When trigonal AgBiSnSe₃ (P3m1) (element: Ag) is calculated with PET-MAD, harmonic (on a structure that the potential relaxed and DFT didn't), the lowest optical phonon at Γ (negative if imaginary) by a learned potential is 44 cm⁻¹, the highest phonon at Γ without the LO shift by a learned potential is 167 cm⁻¹, the lowest phonon among the waves that double the cell (negative if imaginary) by a learned potential is 13 cm⁻¹, the most imaginary phonon (negative, or 0 if there is none) by a learned potential is 0 cm⁻¹, the top of the phonon spectrum by a learned potential is 171 cm⁻¹ and the mean phonon frequency by a learned potential is 87 cm⁻¹.
When monoclinic Na₅Bi₃O₁₀ (C2/m) is calculated with r2SCAN, the formation energy is -1.33 eV per atom.
When orthorhombic CsNbB₂O₆ (Pmn2₁) is calculated with r2SCAN, the shear modulus is 27 GPa and the Young's modulus is 71 GPa.
We ran r2SCAN on tetragonal Cs₂Li₄Te₂Se (I4/mmm) and found that its volume is 29.3 Å³ per atom.
When α-BaCu₂Se₂ is calculated with HSE06 with spin-orbit coupling, the excess of the least direct gap over the band gap by HSE06 with spin-orbit coupling is 0.00 eV and the narrowing of HSE06's band gap by spin-orbit coupling is 0.05 eV.
We ran PBEsol+DMFT at 600 K on orthorhombic RbNiWCl₆ (Pmma) (double counting: following, kelvin: 600) and found that its magnetic ions' share of the states at the poorer edge of the gap by DMFT, taken as 0 if there is no gap or a wide band sets it is 0.0 %.
We ran r2SCAN on MgNi2O3 (I4/mmm) and found that its density is 5.78 g/cm³, its energy above competing phases is 7 meV/atom and its cohesive energy is 5.04 eV/atom.
When rhombohedral CoHf(BO₃)₂ (R3̄) is calculated with PBE, the formation energy is -2.34 eV per atom.
When Rb2C2O4(CO3) (P21) is calculated with r2SCAN, the formation energy is -1.57 eV per atom.
When tetragonal Rb₂Mn₆CuP₅ (I4mm) is calculated with r2SCAN, the largest atomic moment is 3.81 μB, the magnetisation is 0.00 T, the size of the spin polarisation at Fermi level is 0.0 % and the lead of parallel spins over the best other order is -390 meV per magnetic atom.
We ran r2SCAN+rVV10 on orthorhombic BiScSe₃ (Pnma) and found that its computed band gap is 1.34 eV.
When SrCrTeO6 (C2) is calculated with r2SCAN+U, the net magnetic moment is 0.00 μB per atom.
When monoclinic PtTeSe (P2₁) is calculated with HSE06, the computed least direct gap is 1.69 eV.
When tetragonal Ca₂CuFeN₂ (P4₂/mcm) is calculated with HSE06, the volume is 15.7 Å³ per atom.
When monoclinic LuS₂ (P2₁/c) is calculated with r2SCAN, the formation energy is -1.86 eV per atom.
When Ba3Co2O6 (I4/mmm) (double counting: following, kelvin: 600) is calculated with PBEsol+DMFT at 600 K, the magnetic ions' share of the states at the poorer edge of that gap is 73 %.
When Bi2ZnTiO6 (Cm) is calculated with HSE06+D3, the net magnetic moment is 0.00 μB per atom.
When tetragonal Ra₂GdWO₆ (I4/mmm) is calculated with r2SCAN+U, the formation energy is -3.05 eV per atom.
When MnNi4Be2Bi (P4/nmm) is calculated with r2SCAN+rVV10, the volume is 12.6 Å³ per atom.
When monoclinic C₂HN₃Cl₄ (P2₁/m) is calculated with r2SCAN+D3, the computed band gap is 3.86 eV.
When Ba5CoMn3O11 (R3m) is calculated with r2SCAN, the volume is 16.9 Å³ per atom.
We ran r2SCAN on B2SeS2 (P21/m) and found that its formation energy is -0.37 eV per atom.
When triclinic NaB₂CO₅ (P1) is calculated with r2SCAN, the net magnetic moment is 0.00 μB per atom.
We ran r2SCAN on orthorhombic LuIrGa₂ (Cmcm) and found that its shear modulus is 41 GPa and its Young's modulus is 110 GPa.
When CdTe (F-43m) is measured, the bulk modulus is 42 GPa (zincblende). When sphalerite-type CdTe is calculated with r2SCAN+rVV10, the bulk modulus is 42 GPa.
When hexagonal Re₄Os₃B₃ (P6₃mc) is calculated with r2SCAN, the formation energy is -0.09 eV per atom.
We ran r2SCAN on tetragonal Y₂BeB₂O₇ (P4̄2₁m) and found that its density is 4.59 g/cm³ and its cohesive energy is 6.99 eV/atom.
When orthorhombic K₂CuSb (Cmcm) is calculated with HSE06, the computed least direct gap is 1.98 eV.
When orthorhombic VI₂Br (Cmcm) is calculated with r2SCAN+rVV10, the largest atomic moment is 1.88 μB, the magnetisation is 0.18 T, the size of the spin polarisation at Fermi level is 100 % and the lead of parallel spins over the best other order is 6 meV per magnetic atom.
We ran r2SCAN+rVV10 on tetragonal Cs₂Ag₃InSe₄ (P4₂/nnm) and found that its formation energy is -0.77 eV per atom.
When Cs3NiSiO5 (Cc) is calculated with r2SCAN+U, the net magnetic moment is 0.00 μB per atom.
When hexagonal BaSiO₂Cl₂ (P6₃/mmc) is calculated with r2SCAN+rVV10, the formation energy is -2.99 eV per atom.